Simulation summary

transition-state theory on rev-vdW-DF2//r2SCAN+rVV10 gives the reaction [C5H13O2Si]* + Ru(PhEt)(Et-chd) → [C5H13O2Si]Ru(PhEt)* + Et-chd (Ru(PhEt)(Et-chd) = (1-ethyl-1,4-cyclohexadiene)(ethylbenzene)ruthenium) at a full inhibitor layer of trimethoxy(propyl)silane (bound by Si(nPr)(OMe)3 + H* → SiC5H13O2* + CH4O; 2.8 per nm²), less one molecule per cell, on amorphous SiO2 with 4.1 OH per 100 Å² of surface (1.45 nm² supercell, gas pressure 10 Pa) (remark: not checked against measurements; from a constrained structure, not a true saddle; one patch of a glass that a learned potential made; the constraint may raise the top; the products lie above the transition state; the separated products may be too high; the slab has a lower form; with estimated vibrations) a log10 of the net rate per site in s⁻¹, ignoring competing reactions (150 °C) of -30.8, a log10 of the net rate per site in s⁻¹, ignoring competing reactions (250 °C) of -25.3 and a log10 of the net rate per site in s⁻¹, ignoring competing reactions (350 °C) of -21.6.